First-principles data

CH2C(CH)O* → CH2CO* + CH* on Ir(111) / harmonic transition-state theory on optB88-vdW//rev-vdW-DF2 (remark: the same calculation in rev-vdW-DF2 missed its lab check on barriers) / log10(kf/s⁻¹) at 200 °C: 8.3 / log10(kf/s⁻¹) at 300 °C: 9.1 / log10(kf/s⁻¹) at 400 °C: 9.7 / log10 kb (s⁻¹ per site, unit coverages) at 300 °C: 3.5
titanium disilicide [Fddd], hafnium incorporated on the titanium sublattice, axes labelled so that c > b > a / r2SCAN + defect scattering theory (remark: not checked against measurements) / orientationally averaged specific residual resistivity (dilute limit): 0.446 μΩ cm per at.% / a-axis residual resistivity per atomic percent in the dilute limit: 0.458 μΩ cm per at.% / specific residual resistivity along the b axis (dilute limit): 0.377 μΩ cm per at.% / dilute-limit defect resistivity per at.% for current along c: 0.502 μΩ cm per at.%
interstitial C at the coincidence interface of tetragonal MoSi2(110) with β-Si3N4(0001), areal solute density 1/0.53 nm⁻², commensurate 3:1 surface cells, θ = 29.9°, ε(Si3N4) = 3.1%, 2.8% / PBEsol (remark: not checked against measurements; an idealized interface, with no sites tried inside the Si3N4) / E_seg at the most stable site, relative to a bulk MoSi2 interstitial site (negative = bound): -4.39 eV
tetragonal (P42/nmc) HfO2 with Gd on 6.25% of the cation sites and compensating vacancies on 1.56% of the O sites, clamped to the polar phase's (001) plane at -2% biaxial strain, in its own lowest orientation, one quasi-random Hf30Gd2O63 cell / PBEsol (remark: not checked against measurements) / short lattice constant of the pseudocubic cell: 4.935 Å / intermediate-length cell edge in the pseudocubic setting: 5.120 Å / pseudocubic long-axis length: 5.142 Å
non-crystalline sp² BN, one NH3 molecule, closest guest–host pair H···N at 1.82 Å, in one cell's bottleneck, bounded by a ring of 6 B plus 6 N and centred 1.88 Å from the nearest atom of the glass without the guest / transition-state theory on r2SCAN+rVV10 (remark: not checked against measurements; the glass is a bond-switching model; may hold only below about 10^-11 Pa; for the intact gas, which may also react with the glass; a lower path may be missing; uncertain by an order of magnitude or more; a real film may be far more permeable) / decadic logarithm of the gas permeability coefficient in mol·m⁻¹·s⁻¹·Pa⁻¹ for that cell at infinite dilution and 25 °C: -71.0
TlCu6S4 [I4/mmm], r2SCAN structure / LAK / product of bulk resistivity and electron mean free path for current along a, with constant mean free path: 26.2 ×10⁻¹⁶ Ω m² / product of bulk resistivity and electron mean free path for current along c, with constant mean free path: 161 ×10⁻¹⁶ Ω m² / ρ0λ from the directionally averaged conductivity in the constant-mean-free-path approximation: 36.3 ×10⁻¹⁶ Ω m²
heavily Te-doped Si3Ge (P-4m2) with 6.25% substitution on the Ge sublattice (7.5×10²⁰ cm⁻³), ordered alloy supercell, periodic charge-neutral doping, pristine r2SCAN lattice constants, SOC not included / TASK on r2SCAN geometries (remark: not checked against measurements) / number of delocalised electrons contributed per dopant: 2
silicon (100) surface, initially bare with p(2×2) buckled dimers, with 6.8 × 10¹⁴ Br atoms/cm² adsorbed, periodic surface cell, 1.18 nm² in area / r2SCAN+rVV10 / average Bader charge, before surface modification, on surface Si atoms that receive 1 added Br: -0.01 e / mean net atomic charge (Bader) after modification, surface Si with 1 added Br neighbours: 0.64 e / average backbond length to Si before the modification for surface Si bound to 1 of the added Br (intact backbonds only): 2.352 Å / mean bond distance from surface Si carrying 1 added Br to its back-bonded Si neighbours, intact bonds, after modification: 2.375 Å
WCl4 + F⁺ + 2e⁻ channel in the electron ionization of gas-phase WFCl4 / r2SCAN-D4//ωB97X-D3(BJ) (remark: not checked against measurements) / thermochemical threshold at 0 K: 22.02 eV
alpha-quartz silica [P3221], lithium interstitial, charge 0, spin 1/2, about C1 symmetry, nucleus: O with 2 Si at 1.60 to 1.65 Å, 1.65 Å from the atom with the most spin / r2SCAN on HSE06 geometries (remark: this charge is never the stable one; its structure isn't quite that of the measured centre; in a test radical the isotropic part was over 25% off the all-electron value) / isotropic hyperfine interaction with the oxygen-17 nucleus: -73.3 MHz / A_dip(¹⁷O) (A∥ = A_iso + 2A_dip): -3.31 MHz
the Sc-rich antiphase boundary on (1 0 1) with displacement vector 1/2[1 -1 0] in L12 Al3Sc / r2SCAN / largest-hole radius (distance to nearest atomic nucleus): 2.06 Å
amorphous indium gallium zinc oxide with an atomic ratio of In:Ga:Zn = 2:3:1, O atom (bonded to 3 Ga; 2.74 Å from the defect) at an O vacancy holding one H (charge -1; as H on metal; the missing O was bonded to 1 In and 2 Ga; nearest metals Ga at 1.6 Å, Ga at 2.2 Å, In at 2.5 Å, Ga at 2.7 Å and Ga at 3.5 Å) / r2SCAN (remark: not checked against measurements; a learned potential made the glass; it may ionize in a larger cell; metals trap two of the electrons, and in HSE06 such forms are almost never as stable as charge +1; without the cell's charged background, about 0.2 eV higher per unit of positive charge; with the core hole its sign may differ) / O 1s XPS binding energy shift (initial-state approximation) referenced to the mean of all O sites in the defect-free film: 0.30 eV / change in the atom's initial-state O 1s binding energy on introducing the defect: 0.00 eV
freestanding (111) membrane of 5 cation layers taken from the rhombohedral R3 polymorph of HfO2, indexed on a 5.1 × 5.1 × 5.1 Å cell, with 1 × (OH⁻ added on the positive face and H⁺ added on the negative face) per 44 Å² cell, faces named by its polarization as cut / one-shot HSE06 on r2SCAN+rVV10 orbitals and geometries (remark: not checked against measurements; the film left that phase as it relaxed, and what it became depends on the search; rough, as the bare film leaves this phase) / ΔE_rxn per pair of charges added to the faces (clean-slab reference, H2O consumed, exothermic if negative): -2.030 eV
one K atom on free-standing monolayer 1H-WS2 with one W vacancy, at the transition state for passing through / r2SCAN+rVV10 / ΔE_def(sheet): 2.44 eV
gaseous TiF4(NCMe)⁻, doublet, in loosely held pieces, anion of: (acetonitrile)tetrafluorotitanium / ωB97X-D3(BJ) / zero-point vibrational energy (ZPVE): 1.470 eV
polar Pca2₁ phase of Hf0.5Zr0.5O2 with 6.25 cat.% Sn, zero stress, single Hf15Zr15Sn2O64 SQS, homogeneous polarization switching via Pbcm, O ions crossing the cation planes / r2SCAN+rVV10 (remark: not checked against measurements) / energy barrier for polarization reversal: 147.9 meV per formula unit / energy of the switched state referenced to the as-built state, dopants staying on the same sites: 0.6 meV per formula unit / spontaneous polarization Ps (half the switched charge along c): 69.0 μC/cm2
ZB indium phosphide, lanthanum incorporated on the indium sublattice, neutral, defect concentration 1 × 10²⁰ cm⁻³ / HSE06 (partly with r2SCAN force constants) + T-matrix and Boltzmann transport (remark: the same calculation in r2SCAN missed its lab check; from a small supercell, whose images affect the defect strongly) / average phonon-defect scattering rate at 0.5 THz due to force-constant changes only: 0.25 ns⁻¹ / average phonon-defect scattering rate at 1 THz due to force-constant changes only: 9.7 ns⁻¹ / average phonon-defect scattering rate at 1.5 THz due to force-constant changes only: 140 ns⁻¹ / average phonon-defect scattering rate at 2 THz due to force-constant changes only: 62 ns⁻¹ / average phonon-defect scattering rate at 3 THz due to force-constant changes only: 28 ns⁻¹
gas-phase ligand-exchange reaction TiBr4 + Zn(C2H5)2 → Ti(C2H5)Br3 + Zn(C2H5)Br / CCSD(T)//ωB97X-D3(BJ) (remark: not checked against measurements) / ΔrH(298 K): -25.0 kJ mol⁻¹
gaseous Hf(OMe)2, name: dimethoxohafnium / B2GP-PLYP-D3(BJ)//ωB97X-D3(BJ) (remark: not checked against measurements) / ionization energy without geometry relaxation: 6.60 eV / IE_ad: 6.15 eV / adiabatic electron affinity: 0.10 eV / vertical electron detachment energy of the anion: 0.29 eV
NH3 adsorbed on the Rh(111) surface with 1.9 preadsorbed acetylacetonate ligands per nm², 1.57 nm² cell, acac: acetylacetonate / RPBE//rev-vdW-DF2 (remark: the same calculation in rev-vdW-DF2 missed its lab check on clean surfaces) / ΔE_ads (negative for stable adsorption): -0.55 eV
amorphous In-Zn oxide (In:Zn = 1:2), Zn atom (neighbours O at 1.92, 1.98 and 2.02 Å; H at 1.60 Å; nearest metal In at 2.85 Å; 1.6 Å from the defect) at interstitial H (charge -1; as H on metal; nearest metals Zn at 1.6 Å, In at 2.3 Å, In at 2.5 Å, Zn at 2.8 Å and In at 3.1 Å) / r2SCAN ΔSCF (remark: not checked against measurements; a learned potential made the glass; the structure isn't a minimum in HSE06; usually not the lowest form at this charge; includes a lasting rearrangement of the glass; without the cell's charged background, about 0.2 eV higher per unit of positive charge) / core-electron binding energy shift ΔCEBE of Zn 2p from the Zn mean in the defect-free film: 0.29 eV
the reaction CH2NH* → CH2* + NH* on Al/Rh-terminated RhAl(110) / rev-vdW-DF2 / length of the breaking C-N bond in the transition state: 2.37 Å / rigid-slab imaginary frequency at the first-order saddle point, given as a positive number: 176 1/cm / net Bader charge on the adsorbate in the activated complex: -1.36 e / ZPE correction to the forward barrier: -0.11 eV
single Au atom adsorbed on TiN(111) with a monolayer of NH in the positions the next N layer would occupy / r2SCAN+rVV10 (remark: this method missed its lab check on metal adatoms; an idealized termination) / adsorption energy relative to the free atom (negative = bound): -1.711 eV
amorphous InGaO_x (In/Ga = 1/2), O atom (bonded to 2 In and 2 Ga at 1.98 to 2.22 Å), pristine structure from quench run 2 / HSE06 on r2SCAN geometries (remark: such values missed their lab check; a learned potential made the glass) / C_Q (e²qQ/h) of ¹⁷O: -1.98 MHz
the gas-phase dissociative ionization e⁻ + ScH2(NH2) → ScH(NH2) + H⁺ + 2 e⁻ / CCSD(T)//ωB97X-D3(BJ) (remark: not checked against measurements) / thermochemical threshold at 0 K: 16.80 eV
low-density amorphous structure of InGaZnO4 at 4.75 grams per cubic centimetre, O atom (bonded to 2 In and 1 Ga; 3.62 Å from the defect) at interstitial H (charge +1; as a hydroxyl; nearest metals Zn at 2.6 Å, In at 2.6 Å, In at 2.7 Å, Ga at 3.3 Å and Ga at 3.6 Å) / r2SCAN (remark: such values missed their lab check; a learned potential made the glass; includes a lasting rearrangement of the glass) / C_Q (e²qQ/h) of ¹⁷O: 5.12 MHz / asymmetry parameter η of the electric field gradient tensor: 0.35
amorphous indium gallium zinc oxide with an atomic ratio of In:Ga:Zn = 2:1:2, Zn atom (bonded to 4 O; 4.00 Å from the defect) at an O vacancy (charge +2; the missing O was bonded to 2 In and 1 Zn; nearest metals In at 2.1 Å, In at 2.4 Å, Zn at 2.7 Å, Ga at 3.1 Å and Zn at 3.4 Å) / HSE06 on r2SCAN geometries (remark: such values missed their lab check; a learned potential made the glass) / nuclear quadrupole coupling constant C_Q of ⁶⁷Zn: 27.4 MHz
bare Cu(111) slab, SiH2I2 adsorbed, 0.88 nm² of surface per supercell / transition-state theory on optB88-vdW//r2SCAN+rVV10 (remark: not checked against measurements; the adsorbed molecule has a nearly broken bond) / activation energy for molecular desorption from the Arrhenius equation at 250 °C: 1.87 eV / lg(k_des/s⁻¹), molecular desorption, T = 150 °C: -5.7 / lg(k_des/s⁻¹), molecular desorption, T = 250 °C: -1.4 / lg(k_des/s⁻¹), molecular desorption, T = 350 °C: 1.4 / lg(k_des/s⁻¹), molecular desorption, T = 450 °C: 3.5
amorphous GaZnO_x (Ga/Zn = 1/2), Ga atom (bonded to 4 O at 1.80 to 1.87 Å) (the highest in coupling of 3 such), pristine structure from quench run 2 / HSE06 on r2SCAN geometries (remark: such values missed their lab check; a learned potential made the glass; the sign means little, as η is near 1) / nuclear quadrupole coupling constant C_Q of ⁷¹Ga: 17.9 MHz
a single Ru adatom on two layers of pseudomorphic Ag on Mo(110) / r2SCAN+rVV10 (remark: the added element's arrangement is assumed) / energy change when the adatom swaps with a surface atom: -0.943 eV
rhodium silicide [Pnma], titanium incorporated on the silicon sublattice / LAK + defect scattering theory (remark: not checked against measurements; only the initial slope, as a whole at.% may add far less) / orientationally averaged specific residual resistivity (dilute limit): 73.2 μΩ cm per at.%
O-site F in amorphous In-Zn mixed oxide ([In]:[Zn] = 1:5), Fermi level at the conduction band edge, reference states ½F2 and ½O2, oxygen site with original nearest neighbors Zn (1.94 Å) and In (2.09, 2.25 Å) / DD-PBE0 (remark: a learned potential made the glass; not checked against measurements; one site in one model; may include the glass's own relaxation; includes a lasting rearrangement of the glass) / defect formation energy E^f[X^q] for q = -1: 0.57 eV